Simulation summary

freestanding Hf₀.₅Zr₀.₅O₂ membrane with (011) faces and 8 cation layers, derived from the monoclinic P21/c polymorph, hafnium planes alternating with zirconium planes, each surface having 1 oxygen atom(s) per 38 Å² cell replaced with 2 fluorine atoms apiece / one-shot HSE06 on r2SCAN+rVV10 orbitals and geometries (remark: not checked against measurements; the k-mesh can miss a band edge) / electron affinity χ referenced to the bulk CBM on the side with the higher vacuum level 3.55 eV / E_vac − E_CBM(bulk) at the face with the lower vacuum level 3.52 eV
gas-phase dissociative ionization e⁻ + Ti(NMe2)(OH) → Ti(NMe2)⁺ + OH + 2 e⁻ / CCSD(T)//ωB97X-D3(BJ) (remark: not checked against measurements) / thermochemical onset at 0 K 11.36 eV
wurtzite-type AlN with zinc substituted on 16.7% and silicon on 16.7% of the cation sites, (0001) film, ε_xx = ε_yy = +1%, single SQS cell (Al₃₂Zn₈Si₈N₄₈) / r2SCAN+rVV10 / effective number of nearest neighbors of Al 3.9 / average bond length of Al 1.891 Å / effective number of nearest neighbors of Zn 3.9 / average bond length of Zn 2.018 Å / effective number of nearest neighbors of Si 3.9 / average bond length of Si 1.774 Å
Al(CH₃)₃Cl(a) + Cu(a) → Al(CH₃)₂Cl(a) + Cu(CH₃)(a) on θ-CuAl₂(001) (Al-terminated) / harmonic transition-state theory on rev-vdW-DF2 (remark: this method missed its lab check on barriers; the saddle is only one stage's, and another may be higher; DFT didn't follow the whole path) / base-10 logarithm of the per-site reverse rate constant in s⁻¹ at 300 °C and unit coverages 5.8
interstitial H in a non-crystalline In-Ga-Zn mixed oxide (In:Ga:Zn = 4:1:1 by moles of metal), E_F at CBM, ½H₂ as reference state, 174-atom structure no. 6 / HSE06 (relaxed in HSE06) (remark: a learned potential made the glass; the activation energy is too high, to judge by measurements) / sum of the lowest formation energy and the long-range migration barrier, charge +1 -0.04 eV
Ni(Me-amd) adsorbed on Al/Ni-terminated NiAl(110) precovered with 4.3 CN per nm², 0.94 nm² cell, Me-amd: N,N'-dimethylacetamidinate / rev-vdW-DF2 (remark: the surface itself rearranges; the search may have missed a lower arrangement of the layer) / shortest Ni–Al bond length between adsorbate and surface 2.36 Å / shortest Ni-Ni bond length at the adsorbate/surface interface 2.42 Å / shortest N–Al bond length between adsorbate and surface 1.97 Å / Ni–N bond length in the adsorbate 1.86 Å / d_max(C-N) within the adsorbate 1.47 Å / intra-adsorbate C–C bond length 1.50 Å
gaseous MnO⁺, quintet, cation of: manganese monoxide / ωB97X-D3(BJ) / Mn partial atomic charge (Hirshfeld) 1.14 e / O partial atomic charge (Hirshfeld) -0.14 e / Hirshfeld N_α − N_β for the Mn atom 4.66 / Hirshfeld N_α − N_β for the O atom -0.66
gaseous FeCl2(CO)3, name: tricarbonyldichloroiron / PBE0-D3(BJ)//ωB97X-D3(BJ) (remark: a ground state's spin is unsure) / electronic energy of the triplet state with respect to the quintet state 0.10 eV / ΔE_elec(singlet − quintet) 0.29 eV
amorphous HfO2 on amorphous InGaZnO4, Ga atom (bonded to 3 O at 1.91 to 2.00 Å and 1 In at 2.96 Å; 1.6 Å from the defect's centre; 6.6 Å into the amorphous InGaZnO4 from the interface) at an O vacancy (charge 0; 6.5 Å into the amorphous InGaZnO4 from the interface) in a stack / HSE06 ΔSCF (remark: atoms' shifts narrowly missed their lab check; one small model of the interface) / ΔE_B(Ga 2p) referenced to the average line position inside the a-InGaZnO₄ layer without the defect -0.18 eV
α-cristobalite SiO₂(101) slab with 4.9 single Si–OH groups per square nanometer of surface, reaction O-SiH3* + H → O-SiH2* + H2 (hydrogen abstraction by a radical; following O-H* + SiH3(NiPr2) → O-SiH3* + HNiPr2; the grafted Si is bonded to one O of the surface), 1.63 nm² supercell / r2SCAN+rVV10 (remark: not checked against measurements) / E_rxn (non-interacting reactants to non-interacting products) -0.61 eV / reaction energy from isolated reactants to adsorbed products (before desorption) -0.69 eV / energy of desorption of the volatile reaction product 0.08 eV
GaBr⁻ formation by electron attachment to gas-phase GaFBr with loss of a neutral fluorine atom / CCSD(T)//ωB97X-D3(BJ) (remark: not checked against measurements) / thermochemical onset at 0 K 2.82 eV
COH adsorbed on Ni-terminated δ-Ni2Si(100) (axes b < a < c) / rev-vdW-DF2 / total net Bader charge summed over the adsorbate atoms -0.45 e / ΔΦ_ads at an area of 1.05 nm² per adsorbate -0.29 eV / wavenumber of the stiffest harmonic adsorbate mode 3496 1/cm
gaseous In(dmp), name: (3-dimethylaminopropyl)indium / binary-encounter-Bethe (BEB) theory on Hartree-Fock orbitals with an ωB97M-V threshold (remark: not checked against measurements) / total EI cross section (50 eV) 19.0 Å² / total EI cross section (70 eV) 20.0 Å² / total EI cross section (100 eV) 19.4 Å² / total EI cross section (200 eV) 15.5 Å² / total EI cross section (500 eV) 9.18 Å² / total EI cross section (1000 eV) 5.61 Å²
GaMe3 adsorbed on hydroxylated monoclinic HfO2(-111), with 2.3 terminal OH and 2.3 bridging OH per nm², associative (non-dissociative) adsorption at 0.76 nm⁻² / r2SCAN+rVV10 / q_ads (Bader, net) -0.04 e / VL shift upon adsorption 0.19 eV
cubic boron arsenide (No. 216), C substitutional on B (C_B), charge state +1, free-carrier scattering neglected, defect concentration 1 × 10²⁰ cm⁻³ / PBEsol (partly with r2SCAN force constants) + T-matrix and Boltzmann transport (remark: the same calculation in r2SCAN missed its lab check on dopants that give free carriers) / average phonon-defect scattering rate at 1.5 THz 0.0051 ns⁻¹ / average phonon-defect scattering rate at 2 THz 0.020 ns⁻¹ / average phonon-defect scattering rate at 3 THz 0.16 ns⁻¹ / average phonon-defect scattering rate at 4 THz 1.2 ns⁻¹ / average phonon-defect scattering rate at 6 THz 5.2 ns⁻¹ / average phonon-defect scattering rate at 8 THz 6.6 ns⁻¹
zinc-blende CdTe (F-43m), Cu on Cd's site / r2SCAN+rVV10 / N_unpaired (q = 0) 1 / N_unpaired (q = -1) 0.0